| crystal | symmetry | system | method | remark | result |
|---|---|---|---|---|---|
| TiSi2-type RuAl2 (100) surface | - | 5.9 Å thin film | HLE16 | - | work function 5.00 eV |
| Ti4FeZn | P4/mmm | neutral Fe vacancy (V_Fe), 24-atom host supercell | DFT-r2SCAN | - | density of states within about 0.4 eV of the Fermi level 0.791 states/eV per atom |
| FrZnBi (11-20) surface | P-6m2 | 9.4 Å thin film | DFT-r2SCAN | - | mean distance to the nearest neighbour 3.021 Å; distance between the film's outermost nuclei 7.751 Å; shortest distance between two atoms 2.570 Å |
| BaCuSi | P213 | (001) surface, 13.1 Å film | HISS | - | calculated band gap 0.00 eV |
| V5Si (010) surface | Cmmm | 12.2 Å thin film | DFT-r2SCAN | - | mean distance to the nearest neighbour 2.514 Å; distance between the film's outermost nuclei 10.12 Å; shortest distance between two atoms 2.429 Å |
| CaInAs | P4/nmm | - | PET-OMAD-S (machine-learned potential) | - | shear modulus (Hill average) 19.08 GPa; Young's modulus (Hill average) 49.09 GPa; elastic constant C11 61.32 GPa; elastic constant C12 47.84 GPa; elastic constant C13 12.76 GPa; elastic constant C33 77.21 GPa |
| Mg5Ag4Cu | P4/mmm | - | DFT-r2SCAN | - | density of states within about 0.4 eV of the Fermi level 0.263 states/eV per atom |
| perovskite YGaO3 (001) surface | Pnma | 10.5 Å thin film | DFT-PBEsol | - | calculated band gap 2.80 eV |
| Ag2CuSnSe4 | I-4 | neutral Sn vacancy, 32-atom cell, from the pure elements | PET-OMat-S (machine-learned potential) | - | formation energy 3.44 eV |
| CoPd2 (001) surface | I4/mmm | 11.1 Å thin film | DFT-HSE06 | doubtful: it includes the strain energy of another functional's geometry | surface energy 1.15 J/m2 |
| WRh2Cu (100) surface | I4/mmm | 3.9 Å thin film | DFT-HSE06 | - | density of states within about 0.2 eV of the Fermi level 0.768 states/eV per atom |
| LiNbO3-type ZnSnO3 | R3c | Cd substituting for Zn, 1 in 8 | DFT-r2SCAN | - | lattice constant a 5.316 Å; lattice constant c 14.06 Å; mean distance from the doped site to its 3 nearest neighbours 2.158 Å; change in volume per atom 1.494 % |
| TiNb7Al4C4 | P3m1 | - | r2SCAN+D3(BJ)-ATM+SOC | - | density of states within about 0.4 eV of the Fermi level 0.351 states/eV per atom |
| LaRh6Si3Sb | P-6m2 | substitutional Al on the Si site (Al_Si), 1/9 substitution | r2SCAN+SOC | doubtful: it includes the strain energy of another functional's geometry | substitution energy 0.15 eV |
| Ca2Ag (110) surface | Pnma | 5.3 Å thin film | DFT-r2SCAN | - | surface energy 0.58 J/m2 |
| CsTlTe | P3m1 | (11-20) surface, 7.5 Å film | DFT-r2SCAN | - | calculated band gap 1.30 eV |
| YInAl4N6 | Cm | substitutional Ge on the Al site (Ge_Al) (site 1 of 2), 1/12 substitution | PET-OMAD-S (machine-learned potential) | - | substitution energy 2.23 eV |
| Mg2HfGa5 (100) surface | I4/mmm | 10.0 Å thin film | DFT-HSE06 | - | density of states within about 0.2 eV of the Fermi level 0.368 states/eV per atom |
| SrCu2SnSb2 | P-3m1 | Te substituting for Sb, 1 in 8 | DFT-PBEsol | - | density of states within about 0.4 eV of the Fermi level 0.221 states/eV per atom |
| Al8P5As3 | Cm | - | DFT-r2SCAN | - | formation energy -0.69 eV/atom |
| TiRuAl2 | F-43m | - | DFT-HSE06 | - | volume 14.1 Å³/atom |
| V8Ir | I4/mmm | (100) surface, 4.4 Å film | DFT-PBEsol | - | calculated band gap 0.00 eV |
| Ca2NH (11-20) surface | R-3m | 7.1 Å thin film | HISS | - | ionization potential 3.39 eV |
| CoCu4Al5 | C2/m | (100) surface, 10.0 Å film | DFT-HSE06 | doubtful: it includes the strain energy of another functional's geometry | surface energy 1.64 J/m2 |